First-principles data

[HSE06] trigonal MoSiGe (space group P3212), (0001) in-plane biaxial strain of -0.75%: V/N = 13.8 Å3/atom
[r2SCAN] LaY2In (space group P4/mmm): V/N = 31.1 Å3/atom
[r2SCAN] orthorhombic Al3BP3As (space group Pmm2): V/N = 18.8 Å3/atom
[r2SCAN-L] HfTiAg2 (space group P4mm): V/N = 18.3 Å3/atom
[PBEsol] orthorhombic AgMgCuS2 (space group Pccm), 1.5 GPa: V/N = 18.5 Å3/atom
[r2SCAN] rhombohedral ordered In0.75Al0.25P0.75Sb0.25 (space group R3m): V/N = 26.4 Å3/atom
[optB88-vdW] tetragonal WRuCo2 (space group P4/mmm): V/N = 12.5 Å3/atom
[optB88-vdW] ZrPSe (space group Immm): V/N = 19.7 Å3/atom
[PBEsol] monoclinic ordered Sr1.5Ca0.5Pt2Ga (space group C2): V/N = 22.5 Å3/atom
[HSE06] monoclinic TiNb3Al4 (space group Pm): V/N = 16.4 Å3/atom
[LAK] cubic NaCdCl3 (space group Pm-3m): V/N = 28.5 Å3/atom
[r2SCAN] trigonal MgCd2Se3 (space group P3m1): V/N = 28.0 Å3/atom
[PET-OMat-S (machine-learned potential)] tetragonal ordered Ru2Ge0.5Si0.5 (space group P4/mmm): V/N = 15.4 Å3/atom
[BEEF-vdW] rhombohedral PdAg2Sn4 (space group R-3m): V/N = 24.9 Å3/atom
[HSE06+D3(BJ)] triclinic PN2F5 (space group P1), 3 GPa: V/N = 13.3 Å3/atom
[HISS] tetragonal FeCo2Ga4 (space group I4/mmm) (remark: doubtful: the cell isn't fully relaxed): V/N = 14.0 Å3/atom